crystal	space group	theory	result
Li₂Sn₂Se₃	C2/m	DFT (PBEsol)	Hill shear modulus 16.86 GPa; Hill-averaged Young's modulus 41.17 GPa; Poisson's ratio ν_H in the Hill approximation 0.221; v_L (polycrystal) 3.084 km s⁻¹; isotropic aggregate V_S 1.846 km s⁻¹; Θ_D (elastic) 212.6 K
CdGaAsSe	R3m	DFT (PBEsol)	Hill shear modulus 26.85 GPa; Hill-averaged Young's modulus 69.92 GPa; elastic stiffness c11 96.41 GPa; elastic stiffness c12 37.40 GPa; elastic stiffness c13 36.40 GPa; elastic stiffness c33 118.6 GPa
BaSrLuFeO6	F-43m	MACE-MPA-0 (machine-learned potential)	Hill shear modulus 62.22 GPa; Hill-averaged Young's modulus 159.4 GPa; elastic stiffness c11 208.2 GPa; elastic stiffness c12 78.05 GPa; elastic stiffness c44 60.39 GPa; Poisson's ratio ν_H in the Hill approximation 0.281
Li₂MgI₄	Imma	PET-MAD-S 1.6 (machine-learned potential)	Hill shear modulus 13.86 GPa; Hill-averaged Young's modulus 34.29 GPa; ω_max(Γ) of the simulation cell 294.0 1/cm; energy relative to the ordered Cmmm structure 59.66 meV per atom; Poisson's ratio ν_H in the Hill approximation 0.237; v_L (polycrystal) 3.068 km s⁻¹